{"formula": "Ti₃Co₆Ni₂Pt", "sg": "C2/m", "xc": "MACE-MPA-0 (machine-learned potential)", "polycrystalline shear modulus in the Voigt-Reuss-Hill approximation [GPa]": 113.4, "E_Hill [GPa]": 288.8, "highest zone-center phonon frequency of the computed cell [cm^-1]": 297.1, "mixing enthalpy with respect to P4/mmm TiCo₂Pt and P4/mmm TiCo₂Ni [meV per atom]": 8.808, "Hill-averaged Poisson ratio": 0.274, "longitudinal sound velocity vl (polycrystalline) [km/s]": 6.292}
{"formula": "Cs₂Rb₂BeAsP", "sg": "R3m", "xc": "PET-OMat-S (machine-learned potential)", "volume [A^3/atom]": 40.9}
{"formula": "Zn₅Se₂Te₃", "sg": "R3m", "xc": "MACE-MPA-0+D3(BJ) (machine-learned potential)", "remark": "without LO-TO splitting", "top zone-centre optical mode [cm^-1]": 221}
{"formula": "ScPt₂Ga₄", "sg": "R3̄m", "xc": "DFT-r2SCAN", "volume [A^3/atom]": 16.6}
{"formula": "MgSnNi₂", "sg": "Fm3̄m", "xc": "SCAN", "electronic density of states near the Fermi level (within about 0.2 eV) [states/eV per atom]": 0.492, "average Fermi velocity [10⁵ m/s]": 6.514}
{"formula": "BaPtIn3", "sg": "I4mm", "xc": "DFT-PBEsol", "remark": "without LO-TO splitting", "top zone-centre optical mode [cm^-1]": 163}
{"formula": "MgZn₂WAs₄", "sg": "I4̄2m", "xc": "HISS", "remark": "doubtful", "calculated smallest direct gap [eV]": 0.791}
{"formula": "Cs2SnBrCl3I2", "sg": "Fmm2", "case": "+3% biaxial strain in the (100) plane", "xc": "DFT-r2SCAN", "strain energy [meV per atom]": 2.746, "average in-plane stress (tensile positive) [GPa]": 0.376}